DFT results

Crystal, Space group, Method, Calculated bandgap energy [eV]
Zr6GaP2, P-62m, r2SCAN, 0.00
monoclinic RbHgBrF2, P21/m, HSE06, 3.70
rhombohedral Ga3Sn(BO3)4, R32, HSE06, 0.87
RbSO3F, Pnma, HSE06, 7.35
monoclinic C13H12O2S2, P21, HSE06, 3.58
orthorhombic bismuth antimonate, Cmcm, HSE06, 3.34
rhombohedral Mg2ScPaS6, R3, HSE06, 3.04
tetragonal Y2Au4Ga3Al, P-4m2, r2SCAN, 0.00
rhombohedral La6RhIr2Au, R3, r2SCAN, 0.00
cubic V6GaAl, Pm-3, HSE06, 0.00
orthorhombic BiAl2SbO8, Cmmm, HSE06, 2.18
C16H38Br2N2O2, P-1, r2SCAN+rVV10, 5.57
RbAuI6, P-1, HSE06, 1.33
tetragonal CaSF, I4/mmm, HSE06, 3.14
trigonal SrGaIrO6, P312, HSE06, 0.80
La2EuSi2, P4/mbm, HSE06, 0.00
orthorhombic AgFe(SeO3)2, Pna21, HSE06, 3.08
AgPuMo2O8, I-4, HSE06, 2.30
hexagonal CaTa6Sn6, P6/mmm, r2SCAN, 0.00
tetragonal Sc5Co2As, I4/mcm, r2SCAN, 0.00
monoclinic Ca2HfZrP4, P2/m, r2SCAN, 0.00
monoclinic Ti4NbN5, C2/m, HSE06, 0.00
hexagonal Cs3Cr2I9, P63/mmc, HSE06, 1.78
triclinic C15H18ClNO, P-1, HSE06, 4.87